Calculated properties

- Nb-Mo-Ru-Co compound NbMoRu$_2$Co$_2$ (space group #8): LDA N(E) within ~0.4 eV of E$_F$ 1.091 states/eV per atom